Simulation summary

oxygen vacancy (V_O) in the vicinity of the Al₂O₃/Si(001) interface, 0.5 Å into amorphous Al₂O₃ from interface 2, the lower Si(001) face against Al₂O₃, site bonded to 1 Al + 1 Si
functional: hybrid DFT (HSE06)
remark: one site in one model; this method missed its lab check
isotropic Si-29 hyperfine coupling of the atom with the most spin (charge state +1): -422.5 MHz